Simulation summary

| formula | method | remark | energy barrier for migration of the pair formed by Mg on an Ir site and an Ir vacancy [eV] |
|---|---|---|---|
| volume diffusion of Mg in fcc Ir | RPBE | the same calculation in r2SCAN missed its lab check | 2.46 |